| compound | symmetry | system | method | result |
|---|---|---|---|---|
| Ni₂(SeO₃)ClF | No. 19 | temperature: 300 | DFT-HSE06 | HSE06-BTE ratio of four-phonon to total scattering for heat-conducting modes at T = 300 K 17.4 %; Λ_50 at 300 K (phonon BTE, HSE06) 15.2 nm |
| MgMnTeO₆ | No. 102 | temperature: 300 | DFT-HSE06 | HSE06-BTE ratio of four-phonon to total scattering for heat-conducting modes at T = 300 K 2.5 %; Λ_50 at 300 K (phonon BTE, HSE06) 100.3 nm |
| NdCr(BO₃)₂ | No. 148 | temperature: 300 | DFT-HSE06 | HSE06-BTE ratio of four-phonon to total scattering for heat-conducting modes at T = 300 K 5.9 %; Λ_50 at 300 K (phonon BTE, HSE06) 35.5 nm; κ_L enhancement of the isotopically pure crystal over natural abundance at 300 K in HSE06 1.7 % |
| NaFeS₂ | No. 33 | temperature: 300 | DFT-HSE06 | HSE06-BTE ratio of four-phonon to total scattering for heat-conducting modes at T = 300 K 21.0 %; Λ_50 at 300 K (phonon BTE, HSE06) 28.9 nm |
| Cs₄AgNi₂AuO₈ | No. 8 | temperature: 300 | DFT-HSE06 | HSE06-BTE ratio of four-phonon to total scattering for heat-conducting modes at T = 300 K 19.1 %; Λ_50 at 300 K (phonon BTE, HSE06) 7.3 nm |
| Li₂NiGeO₄ | No. 12 | temperature: 300 | DFT-HSE06 | HSE06-BTE ratio of four-phonon to total scattering for heat-conducting modes at T = 300 K 10.6 %; Λ_50 at 300 K (phonon BTE, HSE06) 28.6 nm; κ_L enhancement of the isotopically pure crystal over natural abundance at 300 K in HSE06 1.9 % |
| Zn₃CoS₄ | No. 215 | temperature: 300 | DFT-HSE06 | HSE06-BTE ratio of four-phonon to total scattering for heat-conducting modes at T = 300 K 19.2 %; Λ_50 at 300 K (phonon BTE, HSE06) 389.1 nm |
| ordered Ga₁.₅Al₁.₅O₄ | No. 8 | temperature: 300 | DFT-HSE06 | HSE06-BTE ratio of four-phonon to total scattering for heat-conducting modes at T = 300 K 7.3 %; Λ_50 at 300 K (phonon BTE, HSE06) 30.1 nm |
| Sc3TaO7 | C2/m | temperature: 300 | DFT-HSE06 | HSE06-BTE ratio of four-phonon to total scattering for heat-conducting modes at T = 300 K 6.8 %; Λ_50 at 300 K (phonon BTE, HSE06) 39.3 nm |
| GaCrO₃ | No. 161 | temperature: 300 | DFT-HSE06 | HSE06-BTE ratio of four-phonon to total scattering for heat-conducting modes at T = 300 K 4.5 %; Λ_50 at 300 K (phonon BTE, HSE06) 90.9 nm |
| MgSnVO3F3 | P21 | temperature: 300 | DFT-HSE06 | HSE06-BTE ratio of four-phonon to total scattering for heat-conducting modes at T = 300 K 4.4 %; Λ_50 at 300 K (phonon BTE, HSE06) 21.2 nm |
| chalcopyrite AgFeSe₂ | No. 122 | temperature: 300 | DFT-HSE06 | HSE06-BTE ratio of four-phonon to total scattering for heat-conducting modes at T = 300 K 29.2 %; Λ_50 at 300 K (phonon BTE, HSE06) 44.9 nm |
| ThV(BO₃)₂ | No. 148 | temperature: 300, grain: 50 | DFT-HSE06 | HSE06-BTE ratio of four-phonon to total scattering for heat-conducting modes at T = 300 K 6.0 %; Λ_50 at 300 K (phonon BTE, HSE06) 31.6 nm; fraction of bulk lattice thermal conductivity retained at a grain size of 50 nm at 300 K (HSE06) 61 % |
| FePt₂TaO₈ | No. 71 | temperature: 300 | DFT-HSE06 | HSE06-BTE ratio of four-phonon to total scattering for heat-conducting modes at T = 300 K 5.3 %; Λ_50 at 300 K (phonon BTE, HSE06) 103.2 nm |
| MoBO₃ | No. 167 | temperature: 300 | DFT-HSE06 | HSE06-BTE ratio of four-phonon to total scattering for heat-conducting modes at T = 300 K 2.9 %; Λ_50 at 300 K (phonon BTE, HSE06) 90.3 nm |
| AlV₃O₆F₂ | No. 25 | temperature: 300 | DFT-HSE06 | HSE06-BTE ratio of four-phonon to total scattering for heat-conducting modes at T = 300 K 3.6 %; Λ_50 at 300 K (phonon BTE, HSE06) 35.5 nm |
| rhombohedral perovskite LaCuO₃ | - | temperature: 300 | DFT-HSE06 | HSE06-BTE ratio of four-phonon to total scattering for heat-conducting modes at T = 300 K 17.4 %; Λ_50 at 300 K (phonon BTE, HSE06) 2.5 nm |
| CrRu(BO₃)₂ | No. 148 | temperature: 300 | DFT-HSE06 | HSE06-BTE ratio of four-phonon to total scattering for heat-conducting modes at T = 300 K 1.9 %; Λ_50 at 300 K (phonon BTE, HSE06) 122.3 nm; κ_L enhancement of the isotopically pure crystal over natural abundance at 300 K in HSE06 4.6 % |